Calculated properties

formula & space group & case & theory & remark & result \\
\hline
pyrite-type PbO2 & - & at 300 K & r²SCAN & - & median mean free path of heat-carrying phonons 8.4 nm; κ-weighted median phonon speed 2.1 km s⁻¹; median lifetime of the phonons responsible for heat conduction 4.6 ps \\
chalcopyrite ZnSnSb2 & - & at 300 K & r²SCAN+rVV10 & - & cubic anharmonic force as a percentage of the harmonic force at classical thermal displacements 19; Γ_4ph as a percentage of Γ_total for heat-carrying phonons 16; percentage of κ_lat carried by phonon coherences 1 \\
ordered GeSe0.25S0.75 & P-1, no. 2 & at 300 K & r²SCAN+rVV10 & - & median speed of heat-carrying phonons along the lowest-κ direction 1.3 km s⁻¹; κ-weighted median phonon lifetime for transport along the least conductive direction 32 ps \\
Sr5Nb4O15 & P-3m1 & holes & HSE06 + spin-orbit coupling & - & S at carrier concentration 1e+18 cm⁻³ and T = 600 K 743 μV/K; S at carrier concentration 1e+19 cm⁻³ and T = 600 K 545 μV/K; S at carrier concentration 1e+20 cm⁻³ and T = 600 K 352 μV/K; S at carrier concentration 1e+21 cm⁻³ and T = 600 K 183 μV/K \\
SrLaAuSeS2 & Cmcm & - & r²SCAN and r²SCAN+rVV10 & - & static dielectric constant κ 16.9 \\
SnGe2O6 & C2/c, no. 15 & electron transport & r²SCAN + spin-orbit coupling & - & S at carrier concentration 1e+18 cm⁻³ and T = 300 K -357 μV/K; S at carrier concentration 1e+19 cm⁻³ and T = 300 K -172 μV/K; S at carrier concentration 1e+20 cm⁻³ and T = 300 K -49 μV/K \\
PrZn2 & Imma & - & r²SCAN & - & dν/dP of the highest-wavenumber mode 4.9 cm-1/GPa; mode gamma of the highest-energy phonon 1.50; smallest Gruneisen parameter of phonon modes at 50 cm-1 and above 0.4; K_0 54 GPa \\
AgNiF3 & Pnma, no. 62 & - & r²SCAN+U & - & r.m.s. amplitude of vibration of fluorine parallel to the a axis at 298 K 0.125 Å; r.m.s. amplitude of vibration of fluorine parallel to the b axis at 298 K 0.121 Å; root mean square atomic displacement (F, ∥ c, 298 K) 0.115 Å \\
CaHgSn & P63mc & holes & r²SCAN + spin-orbit coupling & The undoped crystal's own electrons and holes change the coefficient by 10 μV/K or more up to 10²⁰ per cm³ at 300 K, up to 10²⁰ at 600 K and up to 10²⁰ at 900 K, and the second set's often at heavier doping and lower temperature too. Those values, of which some even have their sign reversed, hang on the overlap, and on giving electrons and holes the same relaxation time. r2SCAN can close a real gap. HSE06 gives these bands no gap & S at carrier concentration 1e+18 cm⁻³ and T = 600 K -57 μV/K; S at carrier concentration 1e+19 cm⁻³ and T = 600 K -56 μV/K; S at carrier concentration 1e+20 cm⁻³ and T = 600 K -41 μV/K; S at carrier concentration 1e+21 cm⁻³ and T = 600 K 30 μV/K \\
NaAuO2 & Cmcm & at 300 K & r²SCAN & - & median mean free path of heat-carrying phonons 11 nm; κ-weighted median phonon speed 3.5 km s⁻¹; median lifetime of the phonons responsible for heat conduction 2.8 ps \\
gamma-TaON & - & - & HSE & - & high-frequency dielectric constant 6.14; refractive index 2.48; birefringence Δn 0.212; sub-bandgap reflectance 0.181; electronic polarizability α_e 6.08 Å³ per formula unit \\
HfZr2Pt4Sb4 & I-42m, no. 121 & at 600 K & r²SCAN & - & phononic part of the thermal conductivity 4.0 W/(m K); phonon thermal conductivity of the isotopically pure crystal 4.0 W/(m K); lattice thermal conductivity of a polycrystal with 100 nm grains 2.5 W/(m K); phononic thermal diffusivity 2.2 mm²/s; volumetric specific heat at constant volume 1.77 MJ/(m³ K); heat-capacity-weighted mean anharmonic linewidth relative to frequency (%) 1.1 \\
HoAu2 & I4/mmm & - & r²SCAN & - & energy of the highest-frequency phonon mode 18 meV \\
NbP2 & C2/m & holes & HSE06 + spin-orbit coupling & - & S at carrier concentration 1e+18 cm⁻³ and T = 300 K 25 μV/K; S at carrier concentration 1e+19 cm⁻³ and T = 300 K 28 μV/K; S at carrier concentration 1e+20 cm⁻³ and T = 300 K 44 μV/K; S at carrier concentration 1e+21 cm⁻³ and T = 300 K 30 μV/K \\
Ba(O2)2 & P2_1/c, no. 14 & - & r²SCAN and HSE06 & - & band center of the strongest IR absorption 160 1/cm; integrated IR intensity (strongest peak) 96.9 km/mol; sum of infrared (IR) band intensities 602 km/mol; ω_LO,max 1216 1/cm \\
ScI3 & R-3, no. 148 & at 600 K & r²SCAN+rVV10 & - & median mean free path of heat-carrying phonons 7.5 nm; κ-weighted median phonon speed 1.3 km s⁻¹; median lifetime of the phonons responsible for heat conduction 5.1 ps \\
CrB-type VB & Cmcm & - & r²SCAN & - & thermal pressure coefficient along the a axis at 300 K 4.4 MPa/K; b-axis thermal pressure coefficient at 300 K 4.4 MPa/K; thermal pressure slope ∂P_th/∂T along c at 300 K 4.1 MPa/K \\
Tl2SnF6 & P-3m1, no. 164 & - & r²SCAN & - & ΔH_f -2.46 eV per atom \\
K2Mg(SO4)2·6H2O & P2_1/c, no. 14 & - & r²SCAN & - & frequency of the highest phonon mode 3529 1/cm; highest zone-center longitudinal optical phonon frequency 3529 1/cm; centroid of the phonon DOS 928 1/cm; θ_D (from mean phonon frequency) 1779 K; widest phononic band gap 1604 1/cm; E_ZPE 172.5 meV/atom \\
MgIrF6 & R-3, no. 148 & - & r²SCAN and HSE06 & - & static dielectric constant κ 4.6 \\
EuMoO4F & P21/c & - & r²SCAN & - & Eu-projected ⟨ω_ph⟩ 133 1/cm; Mo-projected ⟨ω_ph⟩ 293 1/cm; O-projected ⟨ω_ph⟩ 434 1/cm; F-projected ⟨ω_ph⟩ 267 1/cm \\
HoOF & R-3m, no. 166 & electron transport & HSE & - & S at carrier concentration 1e+18 cm⁻³ and T = 600 K -720 μV/K; S at carrier concentration 1e+19 cm⁻³ and T = 600 K -522 μV/K; S at carrier concentration 1e+20 cm⁻³ and T = 600 K -323 μV/K; S at carrier concentration 1e+21 cm⁻³ and T = 600 K -129 μV/K \\
RhSeF & P3m1, no. 156 & - & r²SCAN+rVV10 & - & frequency of the highest phonon mode 376 1/cm; highest zone-center longitudinal optical phonon frequency 365 1/cm; centroid of the phonon DOS 216 1/cm; θ_D (from mean phonon frequency) 414 K; widest phononic band gap 22 1/cm; E_ZPE 40.1 meV/atom \\
AgZn2AlSe4 & I-42m, no. 121 & - & r²SCAN & without LO-TO splitting & top zone-centre optical mode 361 1/cm \\